Computed values

| Compound | Case | Method | Remark | Core-level O 1s binding-energy shift (relative to its element's mean in the defect-free film) [eV] |
|---|---|---|---|---|
| reduced-density amorphous InGaZnO4 (ρ = 4.75 g cm⁻³) | O atom (neighbours Zn at 1.94 Å (which has 4 O), Zn at 1.95 Å (4 O), In at 2.03 Å (5 O); 2.83 Å from the defect) at an O vacancy holding one H (charge -1; as H on metal; the missing O was bonded to 1 In, 1 Ga and 1 Zn; nearest metals Zn at 1.6 Å, Ga at 2.0 Å, In at 2.5 Å, Ga at 3.2 Å and Zn at 3.7 Å) | r2SCAN ΔSCF | not checked against measurements; a learned potential made the glass; metals trap two of the electrons, and in HSE06 such forms are almost never as stable as charge +1; without the cell's charged background, about 0.2 eV higher per unit of positive charge | -0.96 |